Calculated properties

compound & symmetry & case & method & surface energy [J/m2] \\
\hline
Sc5Pt9Si7 & P-6 & (11-21) surface & DFT (r2SCAN) & 1.77 \\
half-Heusler ScPtSb & F-43m & (100) surface & r²SCAN+rVV10 & 1.63 \\